First-principles data

Compound, System, Theory, "d_min(O–F), q = +1 [angstrom]", "d_min(O–F), q = 0 [angstrom]"
cubic CaF2, point defect O_i, r2SCAN, 1.45, 2.35